DFT results

When CaCu2S2 (P-3m1) is calculated with r²SCAN, the computed band gap volume deformation potential is -4.34 eV, the dE_g/dP is 52.0 meV per GPa and the computed direct-gap volume deformation potential aV is -4.34 eV.

We ran r²SCAN on CaCrO4 (calcium chromate) (I41/amd) and found that its computed band gap volume deformation potential is 0.61 eV, its dE_g/dP is -7.8 meV per GPa and its computed direct-gap volume deformation potential aV is 0.61 eV.